DFT results

Within DFT (r2SCAN), a Ga atom (with a share of the trapped electrons; neighbours O at 1.85, 1.88 and 1.95 Å; nearest metal In at 2.53 Å; 1.6 Å from the defect) at an O vacancy holding one H (charge -1; as H on metal; the missing O was bonded to 1 In, 2 Ga and 1 Zn; nearest metals Ga at 1.6 Å, In at 1.8 Å, Ga at 2.1 Å, Zn at 2.6 Å and Zn at 3.6 Å) in amorphous In-Ga-Zn oxide (In:Ga:Zn = 1:2:1) (remark: not checked against measurements; a learned potential made the glass; metals trap two of the electrons, and in HSE06 such forms are almost never as stable as charge +1; without the cell's charged background, about 0.2 eV higher per unit of positive charge; with the core hole its sign may differ) is found to have an initial-state contribution to the Ga 1s binding energy shift from the average over Ga atoms in the defect-free film of -0.38 eV and a defect-induced initial-state shift in the Ga 1s binding energy of the same atom of -0.31 eV.
Within DFT (r2SCAN), a Ga atom (bonded to 4 O; to 5 O without the defect; 2.73 Å from the defect) at interstitial H (charge +1; as a hydroxyl; nearest metals Ga at 2.5 Å, Ga at 2.5 Å, Ga at 2.7 Å, Ga at 2.7 Å and Ga at 2.8 Å) in amorphous In-Ga-Zn oxide (In:Ga:Zn = 1:4:1) (remark: not checked against measurements; a learned potential made the glass; without the cell's charged background, about 0.2 eV higher per unit of positive charge; with the core hole its sign may differ) is found to have an initial-state contribution to the Ga 1s binding energy shift from the average over Ga atoms in the defect-free film of 0.07 eV and a defect-induced initial-state shift in the Ga 1s binding energy of the same atom of 0.45 eV.
A Ga atom (neighbours O at 1.82, 1.82, 1.86 and 1.87 Å; nearest metal Zn at 3.05 Å; 2.47 Å from the defect) at interstitial H (charge +1; as a hydroxyl; nearest metals Ga at 2.5 Å, Zn at 2.5 Å, Zn at 2.5 Å, Zn at 2.6 Å and Ga at 3.0 Å) in amorphous InGaZnO4 was studied in DFT (r2SCAN) (remark: not checked against measurements; a learned potential made the glass; without the cell's charged background, about 0.2 eV higher per unit of positive charge; with the core hole its sign may differ), where its initial-state contribution to the Ga 1s binding energy shift from the average over Ga atoms in the defect-free film equals 0.30 eV and its defect-induced initial-state shift in the Ga 1s binding energy of the same atom equals 0.59 eV.
A Ga atom (bonded to 4 O; 3.04 Å from the defect) at interstitial H (charge -1; as H on metal; nearest metals Ga at 1.7 Å, Zn at 1.7 Å, In at 3.0 Å, Ga at 3.0 Å and In at 3.2 Å) in a-In–Ga–Zn–O with cation ratio In:Ga:Zn = 2:2:1 was studied in DFT (r2SCAN) (remark: not checked against measurements; a learned potential made the glass; usually not the lowest form at this charge; includes a lasting rearrangement of the glass; without the cell's charged background, about 0.2 eV higher per unit of positive charge; with the core hole its sign may differ), where its initial-state contribution to the Ga 1s binding energy shift from the average over Ga atoms in the defect-free film equals -0.24 eV and its defect-induced initial-state shift in the Ga 1s binding energy of the same atom equals -0.04 eV.
Within DFT (r2SCAN), a Ga atom (bonded to 4 O; 3.80 Å from the defect) at an O vacancy holding one H (charge +1; as H on metal; the missing O was bonded to 2 In and 1 Ga; nearest metals In at 2.0 Å, In at 2.4 Å, Ga at 2.4 Å, Ga at 3.2 Å and Zn at 3.5 Å) in a-In–Ga–Zn–O with cation ratio In:Ga:Zn = 3:1:2 (remark: not checked against measurements; a learned potential made the glass; without the cell's charged background, about 0.2 eV higher per unit of positive charge; with the core hole its sign may differ) is found to have an initial-state contribution to the Ga 1s binding energy shift from the average over Ga atoms in the defect-free film of -0.18 eV and a defect-induced initial-state shift in the Ga 1s binding energy of the same atom of 0.00 eV.
Within DFT (r2SCAN), a Ga atom (bonded to 4 O and 1 H; to 4 O without the defect; 1.96 Å from the defect) at interstitial H (charge -1; as H on metal; nearest metals Ga at 1.6 Å, Ga at 2.0 Å, Ga at 2.7 Å, Ga at 2.8 Å and Ga at 3.2 Å) in amorphous Ga2O3 (remark: not checked against measurements; a learned potential made the glass; usually not the lowest form at this charge; without the cell's charged background, about 0.2 eV higher per unit of positive charge; with the core hole its sign may differ) is found to have an initial-state contribution to the Ga 1s binding energy shift from the average over Ga atoms in the defect-free film of 0.06 eV and a defect-induced initial-state shift in the Ga 1s binding energy of the same atom of 0.33 eV.
A Ga atom (bonded to 4 O; 2.52 Å from the defect) at interstitial H (charge -1; as a hydroxyl; nearest metals Zn at 2.3 Å, Ga at 2.3 Å, Ga at 2.5 Å, Ga at 3.2 Å and Zn at 3.3 Å) in gallium zinc oxide (amorphous, 1 Ga per 1 Zn) was studied in DFT (r2SCAN) (remark: not checked against measurements; a learned potential made the glass; it may ionize in a larger cell; metals trap two of the electrons, and in HSE06 such forms are almost never as stable as charge +1; includes a lasting rearrangement of the glass; without the cell's charged background, about 0.2 eV higher per unit of positive charge; with the core hole its sign may differ), where its initial-state contribution to the Ga 1s binding energy shift from the average over Ga atoms in the defect-free film equals -0.32 eV and its defect-induced initial-state shift in the Ga 1s binding energy of the same atom equals -0.35 eV.
Within DFT (r2SCAN), a Ga atom (bonded to 5 O; to 4 O without the defect; 3.76 Å from the defect) at an O vacancy (charge 0; the missing O was bonded to 1 In and 3 Ga; nearest metals In at 1.8 Å, Ga at 1.9 Å, Ga at 2.3 Å, Ga at 2.3 Å and Ga at 3.2 Å) in amorphous In-Ga oxide (In:Ga = 1:2) (remark: not checked against measurements; a learned potential made the glass; with the core hole its sign may differ) is found to have an initial-state contribution to the Ga 1s binding energy shift from the average over Ga atoms in the defect-free film of 0.37 eV and a defect-induced initial-state shift in the Ga 1s binding energy of the same atom of 0.13 eV.